| Compound | Space group | Case | Method | Result |
|---|---|---|---|---|
| TiTa | P4/nmm | - | r2SCAN | volume per atom 17.6 A^3/atom |
| molybdenum nickel silicide Mo9NiSi6 | C2, No. 5 | neutral silicon monovacancy (V_Si) (next to 8 Mo and 2 Si), calculated in a cell of 32 atoms | PBEsol | average DOS within approximately ±0.4 eV of the Fermi level 0.623 states/eV per atom |